First-principles data

compound, symmetry, case, functional, result
Ta2Se, P4/nmm, "(001) face, slab: large", RPBE, O adsorption energy (RPBE) 1.45 eV
TaPt12Ag3, P4/mmm, (114) face, RPBE, O adsorption energy (RPBE) -0.50 eV; C adsorption energy (RPBE) 1.33 eV; RPBE adsorption energy difference E_ads(C) − E_ads(O) 1.831 eV
Fe5CoGe6, P2/m, (010) face, RPBE, O adsorption energy (RPBE) 0.19 eV; C adsorption energy (RPBE) 2.71 eV; RPBE adsorption energy difference E_ads(C) − E_ads(O) 2.53 eV
ZrTi2Co3, P4/mmm, (110) face, RPBE, O adsorption energy (RPBE) -2.306 eV
Er3NiSn2, Pnma, (101) face, RPBE, O adsorption energy (RPBE) -3.48 eV; *CO adsorption energy ΔE from RPBE -2.56 eV; energy of adsorption of O minus that of CO using the Hammer–Hansen–Nørskov revised PBE (RPBE) functional -0.92 eV
PrZnAl, C2/m, (001) face, RPBE, O adsorption energy (RPBE) -1.45 eV; *CO adsorption energy ΔE from RPBE -0.87 eV; energy of adsorption of O minus that of CO using the Hammer–Hansen–Nørskov revised PBE (RPBE) functional -0.58 eV
Hf3C2, Fddd, -, RPBE, O adsorption energy (RPBE) -3.003 eV
Ta3Te2, I4/mmm, (001) face, RPBE, O adsorption energy (RPBE) 1.65 eV